| formula | theory | calculated smallest direct gap [eV] |
|---|---|---|
| antifluorite K₂O | GLLB-SC | 6.162 |